DFT results

formula & symmetry & functional & remark & volume [Å^3/atom] \\
\hline
Sc2ZrO & Cmmm & SevenNet-0 (machine-learned potential) & doubtful: it relaxed to a cell whose proportions differ from the given one's by over 8% & 18 \\